Calculated properties

Na₃MnCl₆ (sodium manganese chloride) (space group P2₁/c); r²SCAN+U; density: 2.45 g cm⁻³; formation energy with respect to competing phases: 17 meV per atom
Cr3O2 (space group C2/m); r²SCAN+U; total magnetic moment per atom: 0.00 μ_B/atom